Calculated properties

With LDA on rescaled PBEsol geometries, we obtain for the (301) facet of Ni (Fm3̄m, no. 225) (non-reconstructed, misoriented from the (100) plane) (remark: not checked against measurements) an electron work function of 4.99 eV. When Ni (Fm-3m) is measured, the work function is 5.15 eV (clean metal electrode).
Calculations on the (5 3 -1) surface of Rh (Fm-3m) (unreconstructed, vicinal to (110)) with LDA on rescaled PBEsol geometries (remark: not checked against measurements) yield an electron work function of 5.00 eV.
With LDA on rescaled PBEsol geometries, we obtain for the (112) facet of Pt (Fm3̄m, no. 225) (non-reconstructed, misoriented from the (111) plane) (remark: not checked against measurements) an electron work function of 5.93 eV. Measurements on Pt (Fm-3m) find a work function of 5.3 eV (in vacuum).